First-principles data

Compound, Symmetry, Case, Theory, Remark, Isotropic hyperfine parameter a for ⁴⁷Ti [MHz]
rutile titanium dioxide, -, "vacancy–Mg defect pair (V_O–Mg_Ti), charge -1, spin 1/2, about C1 symmetry, nucleus: Ti with 6 O at 1.88 to 2.02 Å, 2.93 Å from the atom with the most spin", HSE06 hybrid DFT, "hardly checked against measurements for such a metal; much of the isotropic part may be the PAW potential's error; the orbital term is left out, and may be large", -0.29
4H-silicon carbide, P6_3mc, "Ti–P defect pair (Ti_Si–P_Si), 4H polytype, charge 0, spin 1/2, on the quasi-cubic site of Si and the quasi-cubic site of Si, about C1 symmetry, nucleus: Ti with 4 C at 2.02 to 2.11 Å, part of the defect and with the most spin", r²SCAN on HSE06 geometries, "transition-metal guests' couplings missed their lab check; much of the isotropic part may be the PAW potential's error; the orbital term is left out, and may be large; in a test radical the isotropic part was over 25% off the all-electron value", 11.3
monoclinic hafnium oxide, P2_1/c, "Ti–Ba defect pair (Ti_Hf–Ba_Hf), charge -3, spin 1/2, about C1 symmetry, nucleus: Ti with 6 O at 1.83 to 2.24 Å, part of the defect and with the most spin", PBEsol on HSE06 geometries, "transition-metal guests' couplings missed their lab check; much of the isotropic part may be the PAW potential's error; the orbital term is left out, and may be large", 37.0